Computed values

Q: What does r2SCAN give for beta-rubidium carbonate?
A: The me* along a is 0.52 mₑ, the b-axis electron effective mass is 0.62 mₑ and the effective mass of electrons along the crystallographic c axis is 0.64 mₑ.